DFT results

Crystal; Symmetry; Method; Remark; Shear modulus (Hill average) [GPa]; Young's modulus (Hill average) [GPa]; Elastic constant C11 [GPa]; Elastic constant C12 [GPa]; Elastic constant C13 [GPa]; Elastic constant C33 [GPa]
WRu2Al; P4/mmm, No. 123; SevenNet-l3i5 (machine-learned potential); doubtful: it relaxed to a cell whose proportions differ from the given one's by over 8%; 46.40; 128.8; 211.2; 183.0; 172.4; 256.6